Calculations on the Mg-P pair (Mg on Cu's site and P on Cu's site) in Cu (Fm-3m) (108-site supercell) with r2SCAN (remark: not checked against measurements; only an order of magnitude, with no vibrational entropy) yield a log10 of the equilibrium pairing constant (the pairs' concentration over the product of the lone atoms', all per host atom, in dilute solution at 100 °C) of 2.0 and a log10 of the equilibrium pairing constant (the pairs' concentration over the product of the lone atoms', all per host atom, in dilute solution at 400 °C) of 1.8.
Calculations on a pair of substitutional copper atoms on the Mo sublattice of Mo (Im-3m) (supercell with 108 lattice sites) with RPBE on rescaled r2SCAN geometries (remark: not checked against measurements; only an order of magnitude, with no vibrational entropy) yield a log10 of the equilibrium pairing constant (the pairs' concentration over the product of the lone atoms', all per host atom, in dilute solution at 100 °C) of 3.2 and a log10 of the equilibrium pairing constant (the pairs' concentration over the product of the lone atoms', all per host atom, in dilute solution at 400 °C) of 2.1.
Calculations on the C_Ni–H_i pair (with C off-center) in nickel silicide NiSi (Pnma) (MnP structure, 96-atom host supercell) with RPBE on rescaled r2SCAN geometries (remark: not checked against measurements; may include binding to the vacancy beside C; the interaction reaches far, so further shells and periodic images may matter; only an order of magnitude, with no vibrational entropy) yield a log10 of the equilibrium pairing constant (the pairs' concentration over the product of the lone atoms', all per host atom, in dilute solution at 100 °C) of 13.6 and a log10 of the equilibrium pairing constant (the pairs' concentration over the product of the lone atoms', all per host atom, in dilute solution at 400 °C) of 7.7.
Calculations on a pair of substitutional manganese atoms on the Ru sublattice of Ru (P63/mmc) (supercell with 96 lattice sites) with RPBE on rescaled r2SCAN geometries (remark: not checked against measurements; the functionals find different magnetic states; only an order of magnitude, with no vibrational entropy) yield a log10 of the equilibrium pairing constant (the pairs' concentration over the product of the lone atoms', all per host atom, in dilute solution at 100 °C) of 1.6 and a log10 of the equilibrium pairing constant (the pairs' concentration over the product of the lone atoms', all per host atom, in dilute solution at 400 °C) of 1.4.
With PBEsol on rescaled r2SCAN geometries, we obtain for the Cu_Co + C_i defect complex in Co (Fm-3m) (supercell with 108 lattice sites) (remark: not checked against measurements; only an order of magnitude, with no vibrational entropy) a log10 of the equilibrium pairing constant (the pairs' concentration over the product of the lone atoms', all per host atom, in dilute solution at 100 °C) of 1.5 and a log10 of the equilibrium pairing constant (the pairs' concentration over the product of the lone atoms', all per host atom, in dilute solution at 400 °C) of 1.3.
With r2SCAN, we obtain for the Mn_Cu + O_i defect complex in CuAl2 intermetallic (I4/mcm) (structure: θ phase, supercell size: 96 sites) (remark: not checked against measurements; the functionals find different magnetic states; only an order of magnitude, with no vibrational entropy) a log10 of the equilibrium pairing constant (the pairs' concentration over the product of the lone atoms', all per host atom, in dilute solution at 100 °C) of 2.4 and a log10 of the equilibrium pairing constant (the pairs' concentration over the product of the lone atoms', all per host atom, in dilute solution at 400 °C) of 1.9.
Calculations on the Ti_Rh + C_i defect complex in Rh (Fm-3m) (supercell with 108 lattice sites) with PBEsol on rescaled r2SCAN geometries (remark: not checked against measurements; only an order of magnitude, with no vibrational entropy) yield a log10 of the equilibrium pairing constant (the pairs' concentration over the product of the lone atoms', all per host atom, in dilute solution at 100 °C) of 2.5 and a log10 of the equilibrium pairing constant (the pairs' concentration over the product of the lone atoms', all per host atom, in dilute solution at 400 °C) of 2.0.
Calculations on the pair formed by an off-center O_Ni substitutional defect and an interstitial H atom in NiAl intermetallic (Pm-3m) (CsCl structure, 108-atom host supercell) with r2SCAN (remark: not checked against measurements; the lone H has another site of nearly the same energy; may include binding to the vacancy beside O; only an order of magnitude, with no vibrational entropy) yield a log10 of the equilibrium pairing constant (the pairs' concentration over the product of the lone atoms', all per host atom, in dilute solution at 100 °C) of 5.3 and a log10 of the equilibrium pairing constant (the pairs' concentration over the product of the lone atoms', all per host atom, in dilute solution at 400 °C) of 3.0.